Simulation summary

Ba3NpTi2O9 (barium neptunium titanium oxide) (P-3m1)
functional: r2SCAN+U
field gradient Vzz (Ti): 0.25 ×10²¹ V/m²
field gradient's asymmetry (Ti): 0.00
quadrupole coupling size (Ti): 1.52 MHz
highest NQR line (Ti): 0.326 MHz